RPBE//rev-vdW-DF2 predicts that the reaction Al(CH3CH(CH2)CH3)2(N(CH3)2)* → Al(CH3CH(CH2)CH3)(N(CH3)2)* + CH3CH(CH2)CH3* on Al-terminated Al3Ti(110) (remark: this method puts whole depositions too far uphill) has a reaction energy (each species adsorbed separately) of -0.52 eV. rev-vdW-DF2 predicts that the reaction TaCp(CO)3* → Ta(CO)3* + (Cp)* on Al-terminated Al3Ta(110) (remark: this method puts whole depositions too far uphill) has a reaction energy (each species adsorbed separately) of 0.18 eV. r²SCAN+rVV10 gives the etch step *MoF + *F → MoF2(g) (the Mo is an adatom, and takes F from the terrace) on Mo(110) with 3.6 F per nm² on its terrace (1.12 nm² cell) (remark: not checked against measurements; the open-shell product is less sure) a reaction energy (to the separated products) of 5.09 eV, a desorption energy of the gaseous product of 4.84 eV and a desorption energy of the gaseous product (from its lowest adsorbed form found) of 5.25 eV. rev-vdW-DF2 predicts that the reaction Cu(iPr-amd)* → Cu* + iPr-amd* on Cu(111) (iPr-amd: N,N'-diisopropylacetamidinate) (remark: this method puts whole depositions too far uphill) has a reaction energy (each species adsorbed separately) of 0.18 eV. RPBE//rev-vdW-DF2 gives bond scission in MoO(NH₃)Cl₂* to give MoOCl₂* and NH₃* on a β-Mo₂N(001) slab terminated by Mo and N atoms (remark: this method puts whole depositions too far uphill; the program warned about an electronic state) a reaction energy (each species adsorbed separately) of 0.08 eV. optB88-vdW//rev-vdW-DF2 gives CH₃O* → HCHO* + H* on the Si-terminated tetragonal MoSi₂(112) surface (remark: not checked against measurements) a reaction energy (each species adsorbed separately) of 0.34 eV. PBE0-D3(BJ) on r²SCAN+rVV10 geometries gives the reaction Ti-O + NH3 → Ti-NH2 + H-O of one molecule with one Ti-O bond in amorphous TiO2 (at one 1.78 Å bond picked for a low transition state, with the attacked Ti bonded to 5 O, and the leaving O to 2 Ti at an angle of 131° to the bond) (remark: the same calculation in r2SCAN+rVV10 missed its lab check on reaction energies; a learned potential made the glass; other bonds change too; the search is unsure in glasses with a metal; the attacked bond doesn't fully break) a reaction energy (from the free gas and the empty glass, negative if favourable) of -0.26 eV. rev-vdW-DF2 predicts that the reaction Al(CH3)2* + RuF5* → Al(CH3)2F* + RuF4* on Al-terminated RuAl(100) (remark: this method puts whole depositions too far uphill) has a reaction energy (each species adsorbed separately) of -2.63 eV. optB88-vdW//rev-vdW-DF2 gives the dissociation of adsorbed ZnCl into adsorbed Zn and Cl on W(110) (remark: this method puts whole depositions too far uphill) a reaction energy (each species adsorbed separately) of -0.46 eV. optB88-vdW//rev-vdW-DF2 predicts that the reaction CHCHCHCHCCHCHCH* → CHCHCHCHC* + CHCHCH* on Al-terminated θ-CuAl2(001) (remark: not checked against measurements) has a reaction energy (each species adsorbed separately) of -0.28 eV. ωB97M-V//r²SCAN+rVV10 predicts that the reaction O-H* + MoO2Cl2 → O-MoO2Cl* + HCl at a full inhibitor layer of iodoethane (bound by EtI + H* → C2H5* + HI; 4.5 per nm²) on amorphous Al2O3 with 7.2 OH per nm² (1.11 nm² cell) (remark: not checked against measurements; one patch of a glass that a learned potential made; the separated products may be too high; the slab has a lower form) has a reaction energy (from the separated reactants to the separated products) of -0.44 eV. RPBE//rev-vdW-DF2 gives *Ti(NH)Br₃ → *TiNBr₃ + *H on the N/Ti-terminated TiN(100) facet (remark: this method puts whole depositions too far uphill) a reaction energy (each species adsorbed separately) of 0.94 eV. optB88-vdW//r²SCAN+rVV10 gives the reaction O-H* + SiMe(NMe2)3 → O-SiMe(NMe2)2* + HNMe2 (SiMe(NMe2)3 = tris(dimethylamino)(methyl)silane) on methylated amorphous SiO2 (a model of SiOCH), with 2.8 Si-CH3 and 1.4 OH per nm² (1.45 nm² cell) (remark: not checked against measurements; one patch of a glass that a learned potential made; the slab may have a lower form) a reaction energy (from the separated reactants to the adsorbed products) of -1.76 eV, a reaction energy (from the separated reactants to the separated products) of -1.28 eV and a desorption energy of the gaseous product of 0.48 eV. rev-vdW-DF2 gives the reaction CH2CH2OH* → CH2CHOH* + H* on Ru(0001) (remark: not checked against measurements) a reaction energy (each species adsorbed separately) of -0.39 eV. r²SCAN+rVV10 gives the reaction Al-O + HF → Al-F + H-O of one molecule with one Al-O bond in amorphous Zr2Al2O7 (at one 1.85 Å bond picked as typical, with the attacked Al bonded to 6 O, and the leaving O to 2 Al and 1 Zr at angles of 111° and 114° to the bond) (remark: this method missed its lab check on reaction energies; a learned potential made the glass; other bonds change too; the search is unsure in glasses with a metal; the molecule falls apart with no barrier; the attacked bond doesn't fully break) a reaction energy (from the free gas and the empty glass, negative if favourable) of -0.56 eV. r²SCAN+rVV10//rev-vdW-DF2 gives the reaction Ta(N(CH3)2)(NH)* → Ta(HN(CH3)2)N* on N-terminated ε-TaN(10-11) (remark: this method puts whole depositions too far uphill) a reaction energy (each species adsorbed separately) of 0.43 eV. RPBE//rev-vdW-DF2 predicts that IrO* + * → Ir* + O* on Ir(111), with * a surface site (remark: this method puts whole depositions too far uphill) has a reaction energy (each species adsorbed separately) of 1.31 eV. r²SCAN+rVV10//rev-vdW-DF2 predicts that the reaction cyclo[CCCHCHCHCH]* → CCHCHCHCHC* on Si-terminated TiSi(210) (axes b < c < a) (remark: not checked against measurements) has a reaction energy (each species adsorbed separately) of -0.10 eV. r²SCAN+rVV10//rev-vdW-DF2 predicts that the CHCHO* fragmentation step giving HCO* + CH* on an Pt(111) slab (remark: not checked against measurements) has a reaction energy (each species adsorbed separately) of -0.57 eV. HSE06-D3(BJ)//r²SCAN+rVV10 with a ωB97M-V cluster correction gives the etch step (*Si)GeCl3 → *SiCl + GeCl2(g) (GeCl2 leaving; once the site has reacted with 2 HCl) on Si0.5Ge0.5(100)-(2×1), with one Cl on each dimer atom (at the Ge that starts bonded to Cl at 2.15, Cl at 2.16, Cl at 2.16 and Si at 2.45 Å, whose 2.16 Å bond breaks, whose 2.45 Å bond breaks, 1.22 nm² cell) (remark: r2SCAN+rVV10 missed its lab check on desorption; includes the strain of a crowded layer; may include the relief of strain in an etched pit; one random arrangement of the alloy) a reaction energy (to the separated products) of 0.09 eV and a desorption energy of the gaseous product of 0.41 eV. rev-vdW-DF2//r²SCAN+rVV10 gives the reaction Cl* + H* → HCl(g) (recombinative desorption; both atoms leave one Ge atom) with both atoms from the first of two neighbouring top atoms that aren't dimerised (GeH-Cl and SnH-H) on otherwise H-terminated Ge(001)-(2×1) (2.56 nm² supercell) (remark: not checked against measurements) a reaction energy (to the separated products) of 0.95 eV, a reaction energy (to the adsorbed products, before desorption) of 0.78 eV and a desorption energy of the gaseous product of 0.17 eV. rev-vdW-DF2 predicts that the dissociation of adsorbed SiH₃OH into adsorbed SiH₃ and OH on the Si-terminated Mo₅Si₃(110) surface (remark: not checked against measurements) has a reaction energy (each species adsorbed separately) of -0.32 eV. rev-vdW-DF2 gives the dissociation of adsorbed CNC(CH₃)NC into adsorbed CNC(CH₂)NC and H on O-precovered Rh(111) (9.9 O atoms per nm²) (supercell area of 1.01 nm²) (remark: not checked against measurements; the layer rearranges into a higher form than its reference, and a lower one may exist; the search may have missed a lower arrangement of the layer) a reaction energy (each species adsorbed separately) of 1.19 eV. r²SCAN+rVV10 gives the etch step *TaCl3 + *Cl → TaCl4(g) (the Ta is an adatom, and takes Cl from the terrace) on Ta(110) with 4.9×10¹⁴ cm⁻² Cl adsorbed on the terrace (1.23 nm² supercell) (remark: not checked against measurements; the product is barely a minimum) a reaction energy (to the adsorbed products, before desorption) of 0.46 eV. rev-vdW-DF2//r²SCAN+rVV10 predicts that the reaction N-H* + Si(nPr)Cl3 → N-Si(nPr)Cl2* + HCl (Si(nPr)Cl3 = trichloro(propyl)silane) on amorphous Si₃N₄ with 4.3 NH₂ and 4.3 NH per 100 Å² of surface (surface cell area 1.16 nm²) (remark: not checked against measurements; its edge-sharing tetrahedra may be unusually reactive; one patch of a glass that a learned potential made; the slab has a lower form) has a reaction energy (from the separated reactants to the adsorbed products) of -0.26 eV, a reaction energy (from the separated reactants to the separated products) of -0.01 eV and a desorption energy of the gaseous product of 0.26 eV. rev-vdW-DF2//r²SCAN+rVV10 gives the etch step *ReCl + *Cl → ReCl2(g) (the Re is an adatom, and takes Cl from the terrace) on Re(0001) with 3.8×10¹⁴ cm⁻² Cl adsorbed on the terrace (1.05 nm² supercell) (remark: not checked against measurements; the open-shell product is less sure) a reaction energy (to the separated products) of 6.17 eV, a desorption energy of the gaseous product of 6.18 eV and a desorption energy of the gaseous product (from its lowest adsorbed form found) of 6.25 eV. optB88-vdW//rev-vdW-DF2 predicts that IrF_ad → Ir_ad + F_ad on IrAl (110) (Al/Ir termination) (remark: this method puts whole depositions too far uphill) has a reaction energy (each species adsorbed separately) of 0.06 eV. RPBE//rev-vdW-DF2 predicts that the reaction Ti(C6H6)* → Ti* + C6H6* on Si-terminated C49-TiSi2(021) (axes a < c < b) (remark: this method puts whole depositions too far uphill) has a reaction energy (each species adsorbed separately) of 1.28 eV. optB88-vdW//rev-vdW-DF2 predicts that the reaction cyclo[CH(SiH)CHCHCHCH]* → (Cp)* + SiH* on Si-terminated NiSi₂(111) (remark: not checked against measurements) has a reaction energy (each species adsorbed separately) of 0.19 eV. ωB97M-V//r²SCAN+rVV10 gives the reaction Ga(CH3)2* → GaCH3* + CH3* (decomposition of an adsorbed fragment; the group's CH3 moves to a surface Ga atom that is two bonds from its site, and its Ga atom bonds to a surface As atom that is bonded to its site) at a threefold atom at the trench's edge and the dimer atom that it bears (Ga-CH3 and As-Ga(CH3)2) on β2(2×4) reconstruction of otherwise bare GaAs(001) (2.55 nm² supercell) (remark: not checked against measurements; the surface rearranged as it relaxed) a reaction energy of 0.40 eV and a reaction energy (to the product, at the best site found) of -0.12 eV. optB88-vdW//r²SCAN+rVV10 gives the reaction Ru(tmm)(CO)3 → Ru(tmm)(CO)2* + CO (Ru(tmm)(CO)3 = tricarbonyl(trimethylenemethane)ruthenium) at a full inhibitor layer of butanethiol (bound by BuSH + OH* → C4H9S* + H2O; 3.8 per nm²), less one molecule per cell, on OH-terminated disordered RuO₂ layer on Ru(0001) at 3.8 OH/nm², modelling native ruthenium oxide (surface cell area 1.57 nm²) (remark: not checked against measurements; its electronic state is in doubt; one patch of a glass that a learned potential made; the reference layer relaxed to a lower form) a reaction energy (from the separated reactants to the adsorbed products) of 0.47 eV and a reaction energy (from the separated reactants to the separated products) of 1.75 eV. r²SCAN+rVV10 gives the reaction H(g) + H* → H2(g) (abstraction by a radical) at a surface Si atom on Si(001) surface with a 2×1 surface unit cell and H termination (2.36 nm² supercell) (remark: not checked against measurements) a reaction energy (from the separated reactants to the separated products) of -1.16 eV, a reaction energy (from the separated reactants to the adsorbed products, before desorption) of -1.19 eV and a desorption energy of the gaseous product of 0.02 eV.